{"compound": "orthorhombic SbPSe", "space_group": "Immm", "method": "DFT-r2SCAN", "average volume per atom [Å3/atom]": 24}